First-principles data

CuMgAuO4 (space group #74) was studied in DFT-r2SCAN, where its gap slope with pressure equals 14.1 meV/GPa, its computed gap slope with log volume equals -0.71 eV, its computed least direct gap slope with log volume equals -0.38 eV and its hydrostatic bulk modulus equals 50.2 GPa.
NaYMgWO6 (space group #4) was studied in DFT-r2SCAN, where its electrons per atom (filled shells, Y 4d) equals 1.1, its band centre from the valence band top (filled shells, Y 4d) equals -2.38 eV, its electrons per atom (filled shells, W 5d) equals 3.0, its band centre from the valence band top (filled shells, W 5d) equals -4.06 eV, its electrons per atom (filled shells, O 2p) equals 5.0 and its band centre from the valence band top (filled shells, O 2p) equals -1.95 eV.
Cr2FeB2 (space group #71) was studied in DFT-r2SCAN, where its unscreened plasma energy of free electrons equals 2.90 eV, its least unscreened plasma energy over polarisations equals 2.61 eV, its lowest plasmon equals 11.09 eV, its sunlight absorbed by an opaque piece equals 43 %, its daylight through a 10 nm film equals 17 % and its width of hyperbolic range equals 0.00 eV.
Within r2SCAN+rVV10, Sr2ScAlSe5 (space group Cmc21) is found to have a hole mass (along b) of 0.60 m_e, a hole mass (along a) of 1.9 m_e and a hole mass (along c) of 2.1 m_e.